{"formula": "Al4NPAs2", "sg": "Amm2, No. 38", "xc": "DFT (PBEsol)", "shear modulus (Hill average) [GPa]": 41.60, "Young's modulus (Hill average) [GPa]": 107.8, "Poisson's ratio (Hill average)": 0.296, "Vickers hardness (empirical estimate) [GPa]": 6.281, "longitudinal speed of sound in a polycrystal [km/s]": 6.500, "transverse speed of sound in a polycrystal [km/s]": 3.500}